DFT results

With DD-r2SCANH with spin-orbit coupling, we obtain for K$_3$Ta$_2$AsS$_{11}$ (Cc) (based on the r2SCAN crystal structure) a computed least direct gap of 3.43 eV. Experiment gives it an optical gap of 2.21 eV (powder, electronic absorption spectroscopy). Calculations on CaTaO2N (Pmc21) (on the r2SCAN structure) with B3LYP yield a computed least direct gap of 3.13 eV. In the lab, CaTaO2N (perovskite, Pnma) shows an optical gap of 2.4 eV (powder, from absorption onset wavelength, diffuse reflectance).